## dimolybdenum nitride (R$\bar{3}$m)
AM05 results
electronic DOS in a window of about ±0.2 eV centered on the Fermi energy: 0.559 states/eV per atom
average Fermi velocity: 4.173 10⁵ m/s

## HfNbRuZn (I4/mmm), sheared by +1.12% between the [001] and [110] axes
r2SCAN results
electronic DOS in a window of about ±0.2 eV centered on the Fermi energy: 0.675 states/eV per atom
total energy per atom referenced to zero strain: 0.379 meV/atom
shear stress: 0.662 GPa

## VS2 (R3m), -3.6% uniaxial strain along [1-100]
PBEsol results
electronic DOS in a window of about ±0.2 eV centered on the Fermi energy: 0.780 states/eV per atom
average Fermi velocity: 2.086 10⁵ m/s
spin polarisation near the Fermi level: -15.35 %
largest atomic spin magnetic moment: 0.386 μ_B

## InMgSc$_2$ (Cmcm)
HSE06 results
electronic DOS in a window of about ±0.2 eV centered on the Fermi energy: 0.525 states/eV per atom
arithmetic mean of the Voigt and Reuss shear moduli: 37.78 GPa
aggregate Young's modulus Y (VRH): 94.72 GPa
VRH Poisson's ratio: 0.254
speed of sound (longitudinal, polycrystalline): 5.196 km/s
speed of sound (shear waves, polycrystal): 2.985 km/s

## AlPd$_2$Pt (P4/mmm)
LDA results
electronic DOS in a window of about ±0.2 eV centered on the Fermi energy: 0.463 states/eV per atom
average Fermi velocity: 6.394 10⁵ m/s
arithmetic mean of the Voigt and Reuss shear moduli: 70.80 GPa
aggregate Young's modulus Y (VRH): 192.4 GPa
elastic stiffness coefficient c$_{11}$: 318.3 GPa
elastic stiffness coefficient c$_{12}$: 153.8 GPa

## NiRu$_5$ (P4/mmm), lattice parameters set to Fe$_5$Ni values
r2SCAN-L results
electronic DOS in a window of about ±0.2 eV centered on the Fermi energy: 1.009 states/eV per atom

## Ge$_2$Ru$_2$SrY (P4mm)
HSE06 results
electronic DOS in a window of about ±0.2 eV centered on the Fermi energy: 0.525 states/eV per atom

## Ga$_3$VZr$_2$ (R$\bar{3}$m)
r2SCAN results
electronic DOS in a window of about ±0.2 eV centered on the Fermi energy: 0.625 states/eV per atom
spin polarisation near the Fermi level: -0.63 %
largest atomic spin magnetic moment: 1.290 μ_B

## Pd$_3$W (I4/mmm), pressure: 5 GPa
PBEsol results
electronic DOS in a window of about ±0.2 eV centered on the Fermi energy: 0.639 states/eV per atom
average Fermi velocity: 4.010 10⁵ m/s

## AuIr$_2$Ti (P4/mmm)
optB88-vdW results
electronic DOS in a window of about ±0.2 eV centered on the Fermi energy: 0.673 states/eV per atom
average Fermi velocity: 3.649 10⁵ m/s

## HfTiW (Imma)
SCAN results
electronic DOS in a window of about ±0.2 eV centered on the Fermi energy: 1.537 states/eV per atom

## Nb$_3$W (Pm$\bar{3}$n), sheared by +2.25% between the [001] and [110] axes
SCAN results
electronic DOS in a window of about ±0.2 eV centered on the Fermi energy: 1.171 states/eV per atom